DFT results

* NH3 on the 2×1 reconstructed Ge(100) surface terminated by one Cl per dimer atom, not dissociated, surface concentration 0.78E14 cm-2: r²SCAN+rVV10 (remark: not checked against measurements) adsorption energy (negative if bound) -0.46 eV
* MoCl5 adsorbate on non-crystalline Al2O3 with an areal density of 7.2 OH groups per nm², not dissociated, surface concentration 0.90E14 cm-2: HSE06-D3//r²SCAN+rVV10 (remark: not checked against measurements; one small patch, and a learned potential made the glass; the surface is metastable, as it has a lower form) adsorption energy (negative if bound) -2.05 eV
* freestanding MoS2 monolayer with adsorbed SF6, not dissociated, surface concentration 0.72E14 cm-2: rev-vdW-DF2//r²SCAN+rVV10 (remark: not checked against measurements) adsorption energy (negative if bound) -0.18 eV
* ZrCl4 adsorbed on Ir(111), with a quarter layer of O in fcc hollows (2×2), coverage 0.98 per nm², intact: vdW-DF2 (remark: not checked against measurements) adsorption energy (negative if bound) -1.32 eV